## C3H3N7S3 (P-1)
HSE06+D3 results
distance from H to its farthest first-shell neighbor: 1.090 Å